DFT results

LiCaN (Pnma), +2% biaxial strain in the (001) plane, other dimensions held by vdW-DF -> strain energy per atom 5.990 meV per atom, mean biaxial stress (tension positive) 3.061 GPa
SnGe₃Si₂N₈ (#6), (010) biaxial strain, ε = -0.5% by MACE-MPA-0+D3(BJ) (machine-learned potential) -> strain energy per atom 0.652 meV per atom, mean biaxial stress (tension positive) -1.734 GPa
sphalerite ZnSe, (001) biaxial strain, ε = -1.5% by DFT-r2SCAN -> strain energy per atom 3.094 meV per atom, mean biaxial stress (tension positive) -1.305 GPa
V₄CP₂ (#189), -3% uniaxial deformation along [112̄0] by PET-OMAD-S (machine-learned potential) (remark: doubtful: the cell isn't fully relaxed) -> strain energy per atom 9.347 meV per atom, uniaxial tensile stress (negative in compression) -8.705 GPa
GeSe, sheet, +1.6% uniaxial strain in its plane, at right angles to a shortest lattice vector by DFT-PBE -> strain energy per atom 1.482 meV per atom, in-plane uniaxial stress (+ tensile, − compressive) 0.497 N/m
ordered NbAs₀.₁₂₅P₀.₈₇₅ (#5), shear strain of +3% between the [100] and [010] directions by MACE-MPA-0 (machine-learned potential) -> strain energy per atom 4.253 meV per atom, stress in shear 2.888 GPa
Ni₃Au (#166), shear strain of +2.25% between the [11̄00] and [112̄0] directions by EAM (force field) -> strain energy per atom 0.896 meV per atom, stress in shear 1.004 GPa
CdZn₅O₆ (#25), (001) biaxial strain, ε = +1.6% by PET-OMAD-S (machine-learned potential) -> strain energy per atom 1.582 meV per atom, mean biaxial stress (tension positive) 1.283 GPa